DFT results

Calculations on MgZnO2 in Cm with DFT (PBE) yield a shortest distance between zinc and a neighbouring atom of 1.995 angstrom.
With DFT (PBEsol), we obtain for ZnSiO3 in Cm a shortest distance between zinc and a neighbouring atom of 1.825 angstrom.
Calculations on monoclinic AlZn in Cm with DFT (PBE) yield a shortest distance between zinc and a neighbouring atom of 2.794 angstrom.
With DFT (PBE), we obtain for monoclinic MgZn2 in C2/m a shortest distance between zinc and a neighbouring atom of 2.698 angstrom.